Calculated properties

| Compound | Symmetry | Method | Remark | Onset of direct absorption at 1 per μm [eV] | Theoretical onset above band gap [eV] | Onset of direct absorption at 10 per μm [eV] | Direct absorption at 589 nm [per μm] | Efficiency of an ideal solar cell 0.5 μm thick by direct absorption [%] |
|---|---|---|---|---|---|---|---|---|
| triclinic C$_{10}$H$_{13}$NOS | P$\bar{1}$ | r2SCAN+rVV10 shifted to the HSE06 gap | - | 4.02 | 0.08 | 4.02 | 0.00 | 0.0 |
| C16H12MnN8 | C2/c | r2SCAN+rVV10 shifted to the HSE06 gap | - | 4.01 | 0.19 | 5.78 | 0.00 | 0.1 |
| monoclinic copper palladium fluoride (CuPdF$_{4}$) | P2$_{1}$/c | r2SCAN shifted to the HSE06 gap | - | 2.82 | 0.09 | 2.91 | 0.00 | 6.4 |
| monoclinic C$_{5}$H$_{2}$F$_{2}$N$_{2}$O$_{3}$ | P2$_{1}$/c | r2SCAN+rVV10 shifted to the HSE06 gap | - | 3.20 | 0.18 | 3.25 | 0.00 | 2.6 |
| monoclinic praseodymium aluminum americium oxide (Pr$_{3}$Al$_{4}$AmO$_{12}$) | C2 | r2SCAN shifted to the HSE06 gap | 4f levels left out | 3.18 | 0.28 | 3.22 | 0.00 | 2.3 |
| monoclinic cesium potassium rhenium oxide (CsK$_{4}$ReO$_{6}$) | C2/m | r2SCAN shifted to the HSE06 gap | - | 3.99 | 0.31 | 4.25 | 0.00 | 0.0 |
| monoclinic Ba(C$_{2}$H$_{2}$O$_{4}$)(C$_{2}$O$_{4}$)·2H$_{2}$O | C2/c | r2SCAN+rVV10 shifted to the HSE06 gap | - | 5.20 | 0.12 | 5.92 | 0.00 | 0.0 |
| BiInF6 | R-3 | r2SCAN shifted to the HSE06 gap + SOC | - | 5.70 | 0.41 | 5.70 | 0.00 | 0.0 |
| monoclinic La$_{2}$O$_{2}$(SeO$_{3}$) | Pc | r2SCAN shifted to the HSE06 gap | - | 5.24 | 0.28 | 5.91 | 0.00 | 0.0 |
| orthorhombic Al(SeH)Se | Pma2 | r2SCAN+rVV10 shifted to the HSE06 gap | - | 3.88 | 0.07 | 4.37 | 0.00 | 0.1 |
| monoclinic lithium manganese tungsten oxide (Li$_{4}$MnW$_{3}$O$_{12}$) | P2 | r2SCAN+U shifted to the HSE06 gap | - | 2.99 | 0.19 | 4.75 | 0.00 | 4.1 |
| monoclinic C$_{7}$H$_{8}$S | P2$_{1}$/c | r2SCAN+rVV10 shifted to the HSE06 gap | - | 4.85 | 0.13 | 4.93 | 0.00 | 0.0 |
| Rb2MnI4 | P21/m | r2SCAN+U+rVV10 shifted to the HSE06 gap | - | 4.46 | 0.07 | 4.94 | 0.00 | 0.0 |
| triclinic C$_{5}$H$_{12}$CuIN$_{2}$S | P$\bar{1}$ | r2SCAN+rVV10 shifted to the HSE06 gap | - | 4.48 | 0.21 | 4.51 | 0.00 | 0.0 |
| monoclinic LiBaBS$_{3}$ | P2$_{1}$/c | r2SCAN shifted to the HSE06 gap | - | 3.83 | 0.74 | 4.26 | 0.00 | 0.7 |
| LaCeBr6 | P-6 | r2SCAN+U shifted to the HSE06 gap | - | 4.97 | 0.65 | 5.98 | 0.00 | 0.0 |
| tetragonal potassium silver fluoride (K$_{4}$AgF$_{5}$) | I4/m | r2SCAN shifted to the HSE06 gap | - | 5.68 | 0.89 | 7.64 | 0.00 | 0.0 |
| NaZnHSe | R-3m | r2SCAN shifted to the HSE06 gap | - | 3.53 | 0.25 | 4.15 | 0.00 | 1.5 |
| monoclinic potassium calcium plutonium oxide (K$_{3}$Ca$_{2}$PuO$_{6}$) | C2/m | r2SCAN shifted to the HSE06 gap | - | 3.96 | 0.77 | 5.31 | 0.00 | 0.4 |
| rhombohedral Rb$_{2}$Mg(TeO$_{3}$)$_{2}$ | R$\bar{3}$m | r2SCAN shifted to the HSE06 gap | - | 5.17 | 0.04 | 5.18 | 0.00 | 0.0 |
| Na2BaAl4Si4O16 | Iba2 | r2SCAN shifted to the HSE06 gap | - | 7.54 | 0.88 | 8.19 | 0.00 | 0.0 |
| Cs2Ac2PuO6 | C2/m | r2SCAN shifted to the HSE06 gap | - | 4.38 | 1.17 | 5.66 | 0.00 | 0.9 |
| triclinic C$_{12}$H$_{14}$O$_{3}$ | P$\bar{1}$ | r2SCAN+rVV10 shifted to the HSE06 gap | - | 5.32 | 0.10 | 5.78 | 0.00 | 0.0 |
| trigonal K$_{2}$Pt(PO$_{4}$)$_{2}$ | P$\bar{3}$ | r2SCAN shifted to the HSE06 gap | - | 4.16 | 0.02 | 4.55 | 0.00 | 0.0 |
| triclinic Na$_{2}$Cu(SeO$_{4}$)$_{2}$ | P$\bar{1}$ | r2SCAN shifted to the HSE06 gap | - | 4.79 | 0.63 | 5.31 | 0.00 | 0.0 |
| orthorhombic C$_{6}$H$_{5}$F$_{3}$N$_{2}$OS | Pnma | r2SCAN+rVV10 shifted to the HSE06 gap | - | 3.81 | 0.01 | 4.06 | 0.00 | 0.2 |
| monoclinic lithium yttrium neptunium chloride (Li$_{2}$YNpCl$_{8}$) | P2/m | r2SCAN+rVV10 shifted to the HSE06 gap | - | 3.45 | 0.28 | 6.90 | 0.00 | 1.8 |
| monoclinic indium gallium bromide (InGaBr$_{4}$) | P2/c | r2SCAN+rVV10 shifted to the HSE06 gap | - | 3.91 | 0.37 | 4.37 | 0.00 | 0.2 |
| triclinic C$_{12}$H$_{16}$CdN$_{2}$O$_{10}$ | P$\bar{1}$ | r2SCAN+rVV10 shifted to the HSE06 gap | - | 4.13 | 0.14 | 4.44 | 0.00 | 0.0 |
| rhombohedral strontium lanthanum fluoride (Sr$_{2}$LaF$_{7}$) | R3m | r2SCAN shifted to the HSE06 gap | - | 7.96 | 0.06 | 9.07 | 0.00 | 0.0 |
| orthorhombic silver hafnium fluoride (AgHfF$_{5}$) | Immm | r2SCAN shifted to the HSE06 gap | - | 5.67 | 0.84 | 6.37 | 0.00 | 0.0 |
| LiHAt | C2/m | r2SCAN+rVV10 shifted to the HSE06 gap | - | 4.97 | 0.02 | 5.08 | 0.00 | 0.0 |